Simulation summary

We ran DFT (PBE) on BiFeO2S [P4mm] (+3% uniaxial strain along [110]) and found that its total magnetic moment per atom is 0.00 μB per atom.

We ran DFT (PBE) on Fe4Ni8As5 [C2/m] and found that its total magnetic moment per atom is 0.00 μB per atom.

We ran DFT (PBE) on hexagonal MnFeAs [P6̄2m, no. 189] ((101̄0) biaxial strain, ε = +0.75%) and found that its total magnetic moment per atom is 1.48 μB per atom.

When trigonal Co₂Pd [P3̄m1, no. 164] ((0001) biaxial strain, ε = -0.75%) is calculated with DFT-LDA, the total magnetic moment per atom is 1.20 μB per atom.

We ran r2SCAN+rVV10 on tetragonal Sr₃Fe₂O₅Br₂ [I4/mmm, no. 139] (remark: not the ground state) and found that its total magnetic moment per atom is 0.79 μB per atom.

When tetragonal Pb₂FeNbO₆ [P4/mmm, no. 123] (uniaxially strained by +1.6% along [001]) is calculated with revTPSS, the total magnetic moment per atom is 0.40 μB per atom.

When trigonal VSnS₄ [P3m1, no. 156] ((0001) biaxial strain, ε = -1.5%) is calculated with DFT-LDA, the total magnetic moment per atom is 0.17 μB per atom.

We ran DFT (PBEsol) on tetragonal Cr₃Fe₃Ni₂C₂ [P4̄m2, no. 115] (uniaxially strained by +1.6% along [110]) (remark: doubtful) and found that its total magnetic moment per atom is 0.56 μB per atom.

We ran DFT (PBE) on orthorhombic CuNiF₄ [Cmmm, no. 65] (uniaxially strained by -3% along [100]) (remark: doubtful) and found that its total magnetic moment per atom is 0.17 μB per atom.

When trigonal Fe₄Ta₂O₉ [P3̄c1, no. 165] is calculated with revPBE, the total magnetic moment per atom is 1.07 μB per atom.

When CoRh [P21/m] (on the lattice of CoFe) is calculated with RPBE, the total magnetic moment per atom is 1.20 μB per atom.

When VSeO4 [P21/c] is calculated with PBE+U, the total magnetic moment per atom is 0.17 μB per atom.

When NiAs-type CrSb [P63/mmc] (at 15 GPa) is calculated with DFT (PBEsol), the total magnetic moment per atom is 1.13 μB per atom.

We ran HSE06 hybrid DFT on tetragonal ZnNi₂O₄ [I4₁/a, no. 88] and found that its total magnetic moment per atom is 0.29 μB per atom.

We ran optB86b-vdW on orthorhombic MnCuP [Pnma, no. 62] (lattice fixed to that of MnNiP) and found that its total magnetic moment per atom is 0.35 μB per atom.

When Ta2MnFe [P4/mmm] is calculated with LAK, the total magnetic moment per atom is 0.22 μB per atom.